Computed values

r²SCAN run on In4AlP2As3 (P1), neutral P-on-In antisite (site 3 of 4), 30-atom cell finished: mean radial shift ⟨Δr⟩ of the defect's first neighbours (negative if inward) = -0.093 angstrom, max. displacement of host atoms = 0.200 angstrom